YFe4Ni8 (C2/m, no. 12), neutral oxygen interstitial (O(i)), 26 atoms per supercell, pure elements as reference; hybrid DFT (HSE06) (remark: doubtful: it includes the strain energy of another functional's geometry); formation energy E_f: -1.3 eV